compound & space group & theory & volume per atom [Å^3/atom] \\
\hline
Cu$_{2}$AsF & P$\bar{1}$, #2 & r²SCAN+rVV10 & 14 \\